1. Ca3Ag2Sn (P-3m1): r2SCAN nearest neighbours (Ca–Ag) 3.20 Å, nearest neighbours (Ca–Sn) 3.22 Å
2. Mn3Sb2O4Br4 (Cmce): r2SCAN+U+rVV10 sizes of spin moments (with spin-orbit coupling, Mn) 4.03 μB
3. Ca4CrN4 (Pnma, #62): HSE06 calculated band gap 2.41 eV
4. Mg2ZnIn (Pmmm, #47): r2SCAN resistivity times mean free path along worst axis 9.08 ×10⁻¹⁶ Ω m²
5. P2S5 (C2/c): r2SCAN+rVV10 distance to the next valence band 0.00 eV
6. NiCo2F6 (P4_2/mnm, #136): r2SCAN+U distance to the next valence band of its spin 0.00 eV
7. YbAuAl (Pnma, #62): r2SCAN states at the Fermi level per eV per atom of its element (Yb 5d) 0.46, states at the Fermi level per eV per atom of its element (Yb 4f) 1.04, states at the Fermi level per eV per atom of its element (Au 5d) 0.073, states at the Fermi level per eV per atom of its element (Al 3p) 0.50
8. neodymium hexaboride (NdB6) (Pm-3m, #221): r2SCAN mean Bader basin volume (Nd) 18.3 Å³, mean Bader basin volume (B) 8.7 Å³
9. Co2TiGe (Fm-3m, #225): r2SCAN shear modulus 99.3 GPa, Young's modulus 255 GPa, Poisson ratio 0.29, density 8.10 g/cm³, hydrostatic bulk modulus 199 GPa, universal anisotropy index 0.61
10. YNiPt (Imma, #74): r2SCAN colour CIELAB (L*) 83, colour CIELAB (a*) -3, colour CIELAB (b*) 5, colour CIELAB (C*) 6
11. Ba2Pt4SnGe3 (P-4m2, #115): r2SCAN permittivity at 633 nm (ε1) -7.4, permittivity at 633 nm (ε2) 16
12. Ta7Mo (R-3m, #166): r2SCAN colour CIELAB (L*) 74, colour CIELAB (a*) 2, colour CIELAB (b*) 0.00, colour CIELAB (C*) 2